formula  symmetry  functional  result  expt.
TiMo2AlC2  #194  r2SCAN  principal EFG component Vzz at the Ti site 1.04 ×10²¹ V/m²; Ti-site field-gradient asymmetry parameter 0.00; magnitude of the Ti quadrupole coupling constant 6.20 MHz; position of the highest-frequency peak in the titanium NQR spectrum 1.33 MHz; principal EFG component Vzz at the Mo site 2.25 ×10²¹ V/m²; Mo-site field-gradient asymmetry parameter 0.00  -
Sc4GaSbN  #63  r2SCAN  nearest-neighbour bond length d(Sc–N) 2.16 angstrom; nearest-neighbour bond length d(Sc–Ga) 2.91 angstrom; nearest-neighbour bond length d(Sc–Sb) 2.92 angstrom  -
ScHfCS  #164  r2SCAN  ⟨ε2^inter⟩ (800–2500 nm) 15  -
Zr5Pt  #123  r2SCAN  Drude plasma frequency 4.46 eV; rms electron group velocity at EF 3.87 ×10⁵ m/s; figure of merit ρ0λ 10.3 ×10⁻¹⁶ Ω m²; plasma frequency along the direction where it is lowest 3.26 eV; max. plasma freq. 4.95 eV; ρλ product along the best axis 8.41 ×10⁻¹⁶ Ω m²  -
rutile SnO2  P42/mnm  GW (G0W0 from r2SCAN)  calculated Eg 3.31 eV  band gap = 3.6 eV (n-type)
TlNp2Br6  #12  r2SCAN+rVV10  total magnetic moment per atom 1.00 Bohr magnetons per atom  -
Y3Si2  #71  r2SCAN  real relative permittivity (n² − k²) at 633 nm 4.0; imaginary permittivity ε″ at 633 nm 16  -
Pd5Se2  #15  r2SCAN  shear modulus 25.6 GPa; tensile modulus 72.1 GPa; Poisson's ratio 0.41; mass density 9.97 g/cc; bulk modulus 127 GPa; elastic anisotropy (universal index) 0.83  -